DFT results

Within mBEEF, Y2S3 [Fddd] is found to have a calculated bandgap energy of 2.49 eV. As measured, Y2S3 (monoclinic, P21/m) has a band gap of 2.58 eV.